DFT results

When Au$_3$NbSeTe$_3$ [R3m] is calculated with PET-OMAD-S (machine-learned potential), the Hill shear modulus is 17.63 GPa, the E$_{VRH}$ is 44.10 GPa, the C$_{11}$ is 48.42 GPa, the C$_{12}$ is 16.64 GPa, the C$_{13}$ is 19.41 GPa and the C$_{33}$ is 59.90 GPa. We ran r²SCAN on Cs2LiGaF6 [Fm-3m] and found that its D$_{calc}$ is 4.871 g/cm^3, its mean NN distance is 2.188 Å, its a is 8.538 Å and its average of the 12 shortest interatomic distances from the Cs site is 3.026 Å. We ran LDA on ordered Zn$_{0.5}$Cd$_{0.5}$O [P$\bar{6}$m2] (remark: doubtful: the cell and its end members may not have kept one structure) and found that its energy of mixing ΔE$_{mix}$ (reference states: CdO and ZnO, both in space group P63/mmc) is 128.8 meV atom⁻¹. We ran r²SCAN on La2Pb2S3OCl2 [Pm] and found that its calculated smallest direct gap is 2.207 eV. We ran TM on SrRuP [P4/nmm] (biaxially strained by -1.6% in the (001) plane) and found that its density of electronic states g(E) within roughly 0.2 eV on either side of the Fermi level is 0.563 states/eV per atom and its direction-averaged in-plane stress σ$_{ip}$ (positive for tension) is -2.816 GPa. When SnSiGe2 [P-4m2] is calculated with PBEsol, the C$_{44}$ is 48.45 GPa, the Poisson's ratio from the Hill-averaged bulk and shear moduli is 0.242, the theoretical Vickers hardness (H$_v$, empirical model) is 5.991 GPa, the longitudinal sound velocity v$_l$ (polycrystalline) is 4.865 km/s, the transverse wave speed c$_T$ in a polycrystalline solid is 2.839 km/s and the elastic-constant Debye temperature T$_D$ is 322.2 K. We ran PBEsol on B2CSe [I-42d] and found that its softest optical mode frequency at q = 0 (negative if unstable) is 239.6 cm-1. When LiRuF$_6$ [P312] (biaxially strained by +2.4% in the (0001) plane) is calculated with PBEsol, the total magnetic moment per atom is 0.38 μ_B/atom. We ran LDA on ordered HfS$_{0.6}$SeTe$_{0.4}$ [P3m1] and found that its density of electronic states g(E) within roughly 0.4 eV on either side of the Fermi level is 0.204 states/eV per atom. We ran PBEsol on Hf$_2$O [Pnnm] and found that its density of electronic states g(E) within roughly 0.4 eV on either side of the Fermi level is 0.367 states/eV per atom and its maximum zone-centre vibrational frequency of the computational cell is 450.7 cm-1. When Cs2NiPdCoS4 [C2/m] is calculated with PBEsol+SOC (remark: doubtful: the gap is so narrow that the bands may be crossed or inverted), the calculated electronic band gap is 0.02 eV. We ran B3PW91 on RbMgInBr$_6$ [P312] (in the RbCdInBr$_6$ lattice) and found that its calculated smallest direct gap is 4.283 eV.